Simulation summary

Compound	Space group	Case	Theory	Plasma energy of the free electrons [eV]
NaLiY3Te2Se3	R3m	-	r²SCAN+rVV10, from the optical spectrum	2.40
Cs$_2$LiCu$_5$Se$_6$	P4$_2$/nnm	-	r²SCAN, from the optical spectrum	2.03
NiCuGa$_4$	P4/mmm	-	r²SCAN, from the optical spectrum	8.23
NaMgPdAgSb$_2$	Pmm2	-	r²SCAN+rVV10, from the optical spectrum	5.09
Sc$_{17}$Ti$_{18}$N$_{36}$	I$\bar{4}$m2	wavelength: 633, thickness: 10	PBEsol, from the optical spectrum	3.68
Sc$_5$Zr$_2$TiN$_8$	R$\bar{3}$m	-	r²SCAN, from the optical spectrum	4.69
CsCu3Se3	Pm-3n	-	r²SCAN, from the optical spectrum	2.71
ZnZr$_6$S$_4$	Cmcm	-	r²SCAN, from the optical spectrum	2.27
Na$_2$Sb$_5$O$_{12}$	R3	-	r²SCAN, from the optical spectrum	0.62
TiTa$_5$C$_6$	C2/m	-	r²SCAN, from the optical spectrum	7.20
CaCu$_6$O$_8$	Fm$\bar{3}$m	-	r²SCAN, from the optical spectrum	1.46
Ca$_3$Sc$_4$O$_8$	C2/m	-	r²SCAN, from the optical spectrum	2.75
Bi$_2$GaO$_5$	C2/c	-	r²SCAN, from the optical spectrum	0.88
Li$_2$MgGa	R$\bar{3}$m	-	r²SCAN, from the optical spectrum	5.64
Ti$_6$Ge$_2$N$_9$	R$\bar{3}$m	-	r²SCAN, from the optical spectrum	3.91
Sc$_{15}$Os$_5$C$_{19}$	Cm	wavelength: 633, thickness: 10	r²SCAN+rVV10, from the optical spectrum	2.13